Simulation summary

r2SCAN+rVV10 with HSE06 band edges predicts that MgAs$_{4}$(100) [P4$_{1}$2$_{1}$2] covered by CuInS$_{2}$(110) [I$\bar{4}$2d] has a valence band offset of CuInS$_{2}$ with respect to MgAs$_{4}$ of -0.450 eV and a conduction band offset of CuInS$_{2}$ with respect to MgAs$_{4}$ of -0.664 eV.
r2SCAN+rVV10 with HSE06 band edges predicts that Cu$_{3}$NbS$_{4}$(100) [P$\bar{4}$3m] covered by LiF(100) [Fm$\bar{3}$m] has a valence band offset of LiF with respect to Cu$_{3}$NbS$_{4}$ of -4.23 eV and a conduction band offset of LiF with respect to Cu$_{3}$NbS$_{4}$ of 5.04 eV.
r2SCAN+rVV10 with HSE06 band edges predicts that Cs$_{2}$HgO$_{2}$(001) [I4/mmm] covered by LiF(100) [Fm$\bar{3}$m] has a valence band offset of LiF with respect to Cs$_{2}$HgO$_{2}$ of -5.49 eV and a conduction band offset of LiF with respect to Cs$_{2}$HgO$_{2}$ of 2.95 eV.
r2SCAN+rVV10 with HSE06 band edges gives Fm-3m CaF2(110) on R-3 Y6WO12(01-12) a valence band offset of CaF$_{2}$ with respect to Y$_{6}$WO$_{12}$ of -2.79 eV and a conduction band offset of CaF$_{2}$ with respect to Y$_{6}$WO$_{12}$ of 2.29 eV.
r2SCAN+rVV10 with HSE06 band edges gives ZrS$_{3}$(001) [P2$_{1}$/m] covered by HfS$_{3}$(001) [P2$_{1}$/m] a valence band offset of HfS$_{3}$ with respect to ZrS$_{3}$ of 0.0135 eV and a conduction band offset of HfS$_{3}$ with respect to ZrS$_{3}$ of -0.0148 eV.
r2SCAN+rVV10 with HSE06 band edges predicts that P2/c ZnWO4(110) on F-43m InP(110) has a valence band offset of ZnWO$_{4}$ with respect to InP of -3.00 eV and a conduction band offset of ZnWO$_{4}$ with respect to InP of -0.0379 eV.
r2SCAN+rVV10 with HSE06 band edges predicts that HfZrO$_{4}$(110) [P$\bar{1}$] [baddeleyite (110)] covered by KCl(100) [Fm$\bar{3}$m] has a valence band offset of KCl with respect to HfZrO$_{4}$ of -1.25 eV and a conduction band offset of KCl with respect to HfZrO$_{4}$ of -0.0227 eV.
r2SCAN+rVV10 with HSE06 band edges predicts that Ba$_{3}$SiO$_{5}$(110) [I4/mcm] covered by GeO$_{2}$(10$\bar{1}$0) [P3$_{1}$21] has a valence band offset of GeO$_{2}$ with respect to Ba$_{3}$SiO$_{5}$ of -2.42 eV and a conduction band offset of GeO$_{2}$ with respect to Ba$_{3}$SiO$_{5}$ of -1.92 eV.
r2SCAN+rVV10 with HSE06 band edges gives AlInP$_{2}$(112) [P$\bar{4}$m2] [zincblende (110)] covered by SnO$_{2}$(100) [P4$_{2}$/mnm] a valence band offset of SnO$_{2}$ with respect to AlInP$_{2}$ of -2.84 eV and a conduction band offset of SnO$_{2}$ with respect to AlInP$_{2}$ of -2.18 eV.
r2SCAN+rVV10 with HSE06 band edges predicts that ZnP$_{2}$(001) [P4$_{3}$2$_{1}$2] covered by MgSiN$_{2}$(010) [Pna2$_{1}$] has a valence band offset of MgSiN$_{2}$ with respect to ZnP$_{2}$ of -1.03 eV and a conduction band offset of MgSiN$_{2}$ with respect to ZnP$_{2}$ of 2.43 eV.
r2SCAN+rVV10 with HSE06 band edges predicts that ScTaO$_{4}$(110) [P2/c] covered by ZrS$_{3}$(001) [P2$_{1}$/m] has a valence band offset of ZrS$_{3}$ with respect to ScTaO$_{4}$ of 0.649 eV and a conduction band offset of ZrS$_{3}$ with respect to ScTaO$_{4}$ of -3.18 eV.
r2SCAN+rVV10 with HSE06 band edges predicts that Cmce Ba5Sb4(100) on I4/mmm Rb2CaH4(001), fit 2 has a valence band offset of Ba$_{5}$Sb$_{4}$ with respect to Rb$_{2}$CaH$_{4}$ of 1.91 eV and a conduction band offset of Ba$_{5}$Sb$_{4}$ with respect to Rb$_{2}$CaH$_{4}$ of -1.80 eV.
r2SCAN+rVV10 with HSE06 band edges gives Er$_{2}$O$_{2}$Se(0001) [P$\bar{3}$m1] covered by BaF$_{2}$(111) [Fm$\bar{3}$m] (remark: 4f levels left out) a valence band offset of BaF$_{2}$ with respect to Er$_{2}$O$_{2}$Se of -5.41 eV and a conduction band offset of BaF$_{2}$ with respect to Er$_{2}$O$_{2}$Se of 0.447 eV.
r2SCAN+rVV10 with HSE06 band edges gives Fm-3m BaF2(111) on P42/nmc ZrO2(101) a valence band offset of BaF$_{2}$ with respect to ZrO$_{2}$ of -2.27 eV and a conduction band offset of BaF$_{2}$ with respect to ZrO$_{2}$ of 0.868 eV.
r2SCAN+rVV10 with HSE06 band edges predicts that CsS(101) [Immm] covered by ZnS(110) [F$\bar{4}$3m], lattice match 3 has a valence band offset of ZnS with respect to CsS of -2.89 eV and a conduction band offset of ZnS with respect to CsS of -2.19 eV.
r2SCAN+rVV10 with HSE06 band edges gives CdS(100) [F$\bar{4}$3m] covered by LiF(100) [Fm$\bar{3}$m], lattice match 2 a valence band offset of LiF with respect to CdS of -3.96 eV and a conduction band offset of LiF with respect to CdS of 5.78 eV.